First-principles data

ωB97X-D3(BJ) predicts that the gas-phase silylation MoCl5 + SiH2Cl2 → Mo(SiHCl2)Cl4 + HCl (remark: an atom bridges the metal and another atom in the product) has a Mo-Si distance (new bond in the first product) of 2.49 Å, a Mo-Si Mayer bond order (new bond in the first product) of 0.87 and a Hirshfeld charge on the Mo in the first product of 0.51 e. ωB97X-D3(BJ) predicts that the reaction of MoF6 with Si2Cl6 to form Mo(SiCl3)F5 and SiCl3F in the gas phase has a Mo-Si distance (new bond in the first product) of 2.53 Å, a Mo-Si Mayer bond order (new bond in the first product) of 0.85, a Hirshfeld charge on the Mo in the first product of 0.94 e, a Si-F distance (new bond in the second product) of 1.58 Å, a Si-F Mayer bond order (new bond in the second product) of 1.18 and a Hirshfeld charge on the Si in the second product of 0.42 e.